Calculated properties

Calculations on the (112̄0) facet of TlPtAsO₆ [P312, no. 149] (10.2 Å film) with HSE06 yield a calculated band gap E_g of 1.58 eV. Calculations on α-cristobalite BeF2 [P41212] with HSE12 yield a calculated band gap E_g of 10.98 eV. Calculations on the (100) facet of Fe₂ZrSi₂ [I4/mmm, no. 139] (5.7 Å film) with PBEsol yield a calculated band gap E_g of 0.00 eV. With HISS, we obtain for MoGaO₃ [C2/c, no. 15] (remark: not the ground state) a calculated band gap E_g of 2.92 eV.